compound  symmetry  system  functional  remark  result
InGaZnO₄ (amorphous, quench rate = 270 K/ps)  -  O atom (bonded to 3 In and 1 Ga; 3.56 Å from the defect) at an O vacancy (charge +2; the missing O was bonded to 1 In, 1 Ga and 2 Zn; nearest metals In at 2.4 Å, Zn at 2.4 Å, Ga at 2.6 Å, Zn at 3.0 Å and Zn at 3.2 Å)  LAK on r2SCAN geometries  such values missed their lab check; a learned potential made the glass  quadrupole coupling C_Q of ¹⁷O -2.23 MHz
AlCl₃ on AlN(0001) terminated by a 3:1 mix of OH and H₂O on the top Al atoms  -  associative (non-dissociative) adsorption at 1.00 nm⁻²  r2SCAN+rVV10  not checked against measurements; the slab has an unscreened polarization field; the surface is metastable, as it has a lower form; a bond of the surface opens  adsorption energy (against half a free Al2Cl6 molecule) -2.23 eV
O(2×2)/Ru(0001) surface with hcp-site O at 1/4 ML coverage  -  C atom (in C6H18N3Si; bonded to 3 H and N; one of 6 alike) of reacted SiH(NMe2)3 (split into C6H18N3Si (on O) and H (on Ru)), at a coverage of 0.99/nm²  r2SCAN on r2SCAN+rVV10 geometries  other products may be lower  Bader charge of C (ground state) 0.42 e; range of the initial-state C 1s shifts over the like atoms (highest less lowest) 0.36 eV
the reaction HfCl4* + H* → HfCl3* + HCl* on Si-terminated HfSi(210) (axes b < c < a)  -  -  optB88-vdW//rev-vdW-DF2  the same calculation in rev-vdW-DF2 missed its lab check; a reactant or product has no intact minimum  activation barrier from the separately adsorbed reactants 2.13 eV
multilayer WS₂ with 4 layers in AbA–BcB–CbC–BaB registry  -  site order: bottom to top, uppercase = anion  rev-vdW-DF2 with spin-orbit coupling  not checked against measurements  calculated band gap 1.03 eV
Ti(OMe)4 adsorbed on hydroxylated monoclinic HfO2(-111), with 2.3 terminal OH and 2.3 bridging OH per nm²  -  associative (non-dissociative) adsorption at 0.76 nm⁻²  r2SCAN+rVV10  a bond of the surface opens  deformation energy of the surface 0.77 eV; deformation energy of the adsorbate 0.92 eV; interaction energy of the deformed adsorbate and surface -5.57 eV; nonlocal dispersion term of the adsorption energy -0.78 eV
conversion of adsorbed CHCCH and adsorbed oxygen into adsorbed CHCC and adsorbed OH on Mo(111)  -  -  harmonic transition-state theory on r2SCAN+rVV10//rev-vdW-DF2  the same calculation in rev-vdW-DF2 missed its lab check on barriers  log10 of the forward rate constant in s⁻¹ (200 °C, per site at unit coverages) 1.1; log10 of the forward rate constant in s⁻¹ (300 °C, per site at unit coverages) 3.2; log10 of the forward rate constant in s⁻¹ (400 °C, per site at unit coverages) 4.7; log10 of the backward rate constant in s⁻¹ (300 °C, per site at unit coverages) 4.6
an O vacancy near the interface of SiO2 on Si(110)  -  5.5 Å into the amorphous SiO2 from interface 2, at a site bonded to 2 Si  DFT-HSE06  one site in one model; this method missed its lab check  isotropic Si-29 hyperfine coupling of the atom with the most spin (charge state +1) -1135.8 MHz
OH-terminated a-MoO₃ (4.1 OH/nm²) as a model for molybdenum native oxide  -  tetrakis(dimethylamido)hafnium adsorbed on a full inhibitor layer of butanethiol (bound by BuSH + OH* → C4H9S* + H2O; 4.1 per nm²), less one molecule per cell,, in-plane cell area 1.46 nm²  transition-state theory on r2SCAN+rVV10  not checked against measurements; one patch of a glass that a learned potential made; with estimated vibrations  Arrhenius activation energy of molecular desorption (250 °C) 0.87 eV; log10 of the prefactor of molecular desorption in s⁻¹ (250 °C) 19.1; log10 of the rate constant of molecular desorption in s⁻¹ (150 °C) 8.7; log10 of the rate constant of molecular desorption in s⁻¹ (250 °C) 10.7; log10 of the rate constant of molecular desorption in s⁻¹ (350 °C) 12.1
amorphous SiO2 with 4.1 OH per nm²  -  reaction O-[C3H9Si]* + MoOF4 → O-MoOF3* + [C3H9Si]F at a full inhibitor layer of (dimethylamino)trimethylsilane (bound by SiMe3(NMe2) + H* → SiC3H9* + C2H7N; 2.8 per nm²), less one molecule per cell,, 1.45 nm² cell, gas at 10 Pa  transition-state theory on rev-vdW-DF2//r2SCAN+rVV10  not checked against measurements; one patch of a glass that a learned potential made; the slab has a lower form; with estimated vibrations  log10 of the rate constant of the reaction from the adsorbed state in s⁻¹ (400 °C) 0.3
Ta(NH₃) adsorbed on (10-11)-oriented ε-TaN terminated by nitrogen atoms  -  -  optB88-vdW//rev-vdW-DF2  the same calculation in rev-vdW-DF2 missed its lab check  formation energy (against Ta(s) and NH3(g)) -0.12 eV
Cu/1H-WS₂ free-standing monolayer with one S2 double vacancy, both S atoms of a column removed (one Cu atom)  -  -  rev-vdW-DF2 on r2SCAN+rVV10 geometries  the same calculation in r2SCAN+rVV10 missed its lab check  binding energy (at its deepest site, against the free atom, positive if bound) 2.50 eV; energy relative to the free atom (at the transition state for passing through) 1.03 eV; energy relative to an adatom on the pristine sheet (at its deepest site) -1.40 eV; energy relative to an adatom on the pristine sheet (at the transition state for passing through) 2.14 eV
tantalum adsorption system on fcc copper (111) with one adsorbed atom per cell  -  surface area per cell: 89 Å²  r2SCAN + Boltzmann transport  this method missed its lab check; a lower electronic state was found but not used  diffuseness 1 - p of electron scattering (share of drift momentum lost, 0 if specular) 0.731; added resistivity times thickness per surface of a thick film 8.53 μΩ cm nm; diffuse-scattering cross-section per defect 47.2 Å²; rise in resistivity times thickness over the clean surface's, scaled to one defect per nm² 5.50 μΩ cm nm
NbN  P-6m2  Cu-for-N substitution  RPBE on r2SCAN geometries  not checked against measurements  solution energy (against bulk Cu and N2) 7.41 eV
initially unpassivated aluminum (110) surface with fluorine adsorbed to an areal density of 8.9 atoms/nm²  -  removal of one surface atom as AlF3(g), 0.90 nm² slab cell  rev-vdW-DF2//r2SCAN+rVV10  not checked against measurements; a rebuilt layer, which a real surface needn't reach; an upper bound  removal energy (at the easiest site found, with any ligands taken from the surface) 1.88 eV
diamond cubic Si  -  substitutional B dopant, charge state -1  DFT-r2SCAN  -  on-site force constant of B (in any direction) 13.0 eV/Å²
amorphous In-Ga-Zn oxide (In:Ga:Zn = 4:1:1)  -  O atom (of those within 4 Å) whose 1s level changes most at an O vacancy (charge +2)  r2SCAN with half a core hole  such values missed their lab check; a learned potential made the glass; some sites include a lasting rearrangement of the glass  onset of the O K-edge absorption (where the cross-section reaches 0.25 Mb, with 1 eV broadening, calibrated to ZnO's measured peak, mean over the 3 sites where it's bonded to 3 In) 530.81 eV; centroid of the O K-edge absorption (over 528 to 548 eV, with 1 eV broadening, calibrated to ZnO's measured peak, mean over 16 sites) 538.50 eV; centroid of the O K-edge absorption (over 528 to 548 eV, with 1 eV broadening, calibrated to ZnO's measured peak, lowest of 16 sites) 538.04 eV; centroid of the O K-edge absorption (over 528 to 548 eV, with 1 eV broadening, calibrated to ZnO's measured peak, highest of 16 sites) 539.17 eV; scatter (1σ) of the centroid of the O K-edge absorption (over 16 sites) 0.32 eV; centroid of the O K-edge absorption (over 528 to 548 eV, with 1 eV broadening, calibrated to ZnO's measured peak, mean over the 3 sites where it's bonded to 2 In and 1 Ga) 538.55 eV
amorphous Al2O3 with 7.2 OH per nm²  -  reaction O-H* + SiHCl3 → O-SiHCl2* + HCl, 1.11 nm² cell, gas at 10 Pa  transition-state theory on optB88-vdW//r2SCAN+rVV10  r2SCAN+rVV10 missed its lab check on sticking probabilities; includes a surface proton's move; one patch of a glass that a learned potential made; other bonds change too; the slab has a lower form  log10 of the net rate per site in s⁻¹, ignoring competing reactions (150 °C) 4.3; log10 of the net rate per site in s⁻¹, ignoring competing reactions (250 °C) 4.3; log10 of the net rate per site in s⁻¹, ignoring competing reactions (350 °C) 4.2; log10 of the net rate per site in s⁻¹, ignoring competing reactions (450 °C) 4.1
gas-phase reaction AsH2(vinyl) → AsH + C2H4  -  -  ωB97M-V//PBE0-D3(BJ)  not checked against measurements; spin-contaminated; the products need a change of spin  activation enthalpy at 298 K (one step) 182.0 kJ/mol; Gibbs energy of activation at 298 K and 1 bar (one step) 181 kJ/mol; Gibbs energy of activation at 500 K and 1 bar (one step) 181 kJ/mol; Gibbs energy of activation at 700 K and 1 bar (one step) 181 kJ/mol
InMe3 adsorbed on β-Si3N4(0001) with 6.0 F and 6.0 NH per nm²  -  coverage 0.67 per nm², intact  r2SCAN+rVV10  -  net Bader charge on the adsorbate 0.03 e; vacuum level shift on adsorption 0.09 eV
attack of HF(aq) that breaks the Si–N bond of SiF₃-N(SiH₃)₂ (a cluster representing silicon nitride)  -  3 additional explicit water molecules, 1 M etchant, associative mechanism  PBE0-D3(BJ)/SMD//B3LYP-D4  this method missed its lab check  Gibbs energy of the reactant complex relative to the separated reactants (25 °C) 35.1 kJ/mol; Gibbs energy of the first transition state relative to the separated reactants (Si-F forms and 2 H transfers, 25 °C) 37.6 kJ/mol; Gibbs energy of the first intermediate relative to the separated reactants (adduct, 25 °C) 3.2 kJ/mol; Gibbs energy of the second transition state relative to the separated reactants (H transfer, 25 °C) 23.5 kJ/mol; Gibbs energy of the second intermediate relative to the separated reactants (adduct, 25 °C) 8.2 kJ/mol; Gibbs energy of the third transition state relative to the separated reactants (Si-O forms, 25 °C) 26.0 kJ/mol
acid hydrolysis of the Si–N bond in the silicon nitride cluster model Si(NH₂)₂F-N(SiH₃)₂ by H₃O⁺ in aqueous solution  -  3 additional explicit water molecules, 1 M etchant, associative mechanism  ωB97M-V/SMD//B3LYP-D4  this method missed its lab check; probably overstates the barrier, as another protonated group would leave first; ωB97M-V's Si-N barriers are far below those from measured etch rates  Gibbs energy barrier at 25 °C (largest rise from the reactants or any minimum reached first) 46.0 kJ/mol; log10 of the Eyring rate per bond in s⁻¹ (25 °C, 1 mol/L of etchant) 4.7
Si–O bond rupture in the SiF₃-OSi(NH₂)₃ cluster model of silicon oxynitride on reaction with H2O in aqueous medium  -  3 additional explicit water molecules, pure water, associative mechanism  ωB97M-V/C-PCM//B3LYP-D4  this method missed its lab check; the change with temperature is unreliable; a lower path may exist  log10 of the Eyring rate per bond in s⁻¹ (80 °C, in pure water) 4.5; log10 of the Eyring rate per bond in s⁻¹ (160 °C, in pure water) 5.4
clean W(110) surface  -  O atom (bonded to C, and to 2 W of the surface; one of 2 alike) of intact adsorbed Mo(CO)6, at a coverage of 0.88/nm²  RPBE ΔSCF on r2SCAN+rVV10 geometries  not checked against measurements; at best metastable, as a reacted form is lower  core-level O 1s binding-energy shift (relative to O bonded to C in gaseous hexacarbonylmolybdenum, after adding the adsorbate-free surface's work function) -3.47 eV
amorphous In-Ga-Zn-O (In:Ga:Zn = 1:3:2)  -  O atom (bonded to 1 Ga and 4 Zn; to 4 Zn without the defect; 3.57 Å from the defect) at interstitial H (charge -1; as H on metal; nearest metals Zn at 1.6 Å, Ga at 2.2 Å, Zn at 2.7 Å, Ga at 2.9 Å and In at 3.0 Å)  LAK on r2SCAN geometries  such values missed their lab check; a learned potential made the glass; usually not the lowest form at this charge  quadrupole coupling C_Q of ¹⁷O 3.40 MHz
clean NiAl(110) with adsorbed N₂  -  associative (non-dissociative) adsorption at 1.08 nm⁻²  r2SCAN+rVV10  -  net Bader charge on the adsorbate -0.22 e; work function change on adsorption -0.05 eV
amorphous In-Ga mixed oxide with a molar In-to-Ga ratio of 1:5  -  metal with the most spin at an O vacancy holding one H (charge 0; with one electron trapped on metals)  LAK on r2SCAN geometries  not checked against measurements; a learned potential made the glass; the isotropic part lacks core polarization; such forms are almost never the stable ones; some sites may ionize in a larger cell  isotropic ⁶⁹Ga hyperfine coupling (mean over 8 sites where that is Ga) 2810 MHz; isotropic ⁶⁹Ga hyperfine coupling (lowest of 8 sites where that is Ga) 1113 MHz; isotropic ⁶⁹Ga hyperfine coupling (highest of 8 sites where that is Ga) 4098 MHz; scatter (1σ) of the isotropic ⁶⁹Ga hyperfine coupling (over 8 sites where that is Ga) 1172 MHz
conversion of adsorbed CHCHCO and adsorbed oxygen into adsorbed CCHCO and adsorbed OH on Co(0001)  -  -  harmonic transition-state theory on optB88-vdW//rev-vdW-DF2  the same calculation in rev-vdW-DF2 missed its lab check on barriers  log10 of the forward rate constant in s⁻¹ (200 °C, per site at unit coverages) 0.5; log10 of the forward rate constant in s⁻¹ (300 °C, per site at unit coverages) 2.7; log10 of the forward rate constant in s⁻¹ (400 °C, per site at unit coverages) 4.3; log10 of the backward rate constant in s⁻¹ (300 °C, per site at unit coverages) 5.6
gas-phase dissociative electron attachment e⁻ + InHEt → InEt + H⁻  -  -  PBE0-D3(BJ)//ωB97X-D3(BJ)  not checked against measurements  thermochemical threshold energy at 0 K 0.85 eV
Ga₀.₇₅Sc₀.₂₅N (wurtzite), Gd content 4.17% of cation sites  -  unstressed, disorder represented by a single Ga₃₄Sc₁₂Gd₂N₄₈ quasirandom cell  DFT (LDA)  not checked against measurements  lattice constant a 3.268 Å; lattice constant c 5.159 Å
cubic In₂O₃  -  Mg–F defect pair (Mg_{In}–F_{O}), charge +1, spin 1/2, on the In site with 6 O at a mean 2.18 Å, about C1 symmetry, nucleus: In with 6 O at 2.14 to 2.19 Å, 2.19 Å from the atom with the most spin  DFT-HSE06  the isotropic part lacks core polarization  principal ¹¹⁵In hyperfine value (smallest in size) -122 MHz; principal ¹¹⁵In hyperfine value (middle in size) -124 MHz; principal ¹¹⁵In hyperfine value (largest in size) -133 MHz
tetragonal P42/nmc Hf₀.₅Zr₀.₅O₂ with Ce substituting 6.25% of the cations  -  epitaxial constraint: polar phase (111), biaxial strain -1%, orientation of lowest energy for this phase, 1 SQS, Hf₁₅Zr₁₅Ce₂O₆₄  DFT-PBEsol  not checked against measurements  mean optical permittivity 5.56